compound	system	functional	remark	intrinsic-atomic-orbital (IAO) charge of Zn (ground state) [e]
Al2O3 on InGaZnO4 (both amorphous)	Zn atom (bonded to 3 O at 1.92 to 2.22 Å and 1 Ga at 2.45 Å; 1.6 Å from the defect's centre; 0.7 Å into the amorphous InGaZnO4 from the interface) at an O vacancy (charge 0; 0.2 Å into the amorphous InGaZnO4 from the interface) in a stack	HSE06	one small model of the interface	1.37
Al2O3 on In3GaZn2O8 (both amorphous)	Zn atom (bonded to 3 O at 1.92 to 2.06 Å, 1 Zn at 2.44 Å and 1 In at 2.95 Å; 1.5 Å from the defect's centre; 5.4 Å into the amorphous In3GaZn2O8 from the interface) at an O vacancy (charge 0; 5.2 Å into the amorphous In3GaZn2O8 from the interface) in a stack	HSE06	one small model of the interface	1.27